DFT results

[optB88-vdW//rev-vdW-DF2] surface reaction C2H5_ads → C2H4_ads + H_ads on RuAl(110), Al/Ru termination (remark: the same calculation in rev-vdW-DF2 missed its lab check): activation barrier relative to the adsorbed reactant = 0.13 eV